gas-phase dissociative electron attachment e⁻ + GaH2(NHMe) → GaH2⁻ + NHMe by B2GP-PLYP-D3(BJ)//ωB97X-D3(BJ) (remark: not checked against measurements) → thermochemical threshold at 0 K 2.66 eV